Calculated properties

NbTaO₅ (space group Pm, no. 6), (010) plane strained biaxially by +1%; PBE; distance from Nb to its farthest first-shell neighbor: 2.323 angstrom; lattice strain perpendicular to the (010) planes: -0.280 %